Calculated properties

pair of neutral K and Ir atoms in vacuum, zero of energy at infinitely separated atoms, lowest electronic state obtained by scalar-relativistic MP2 (remark: not checked against measurements; lacks spin-orbit coupling, which matters here) => energy relative to the separated atoms at R = 2 Å -0.087 eV, energy relative to the separated atoms at R = 2.2 Å -1.002 eV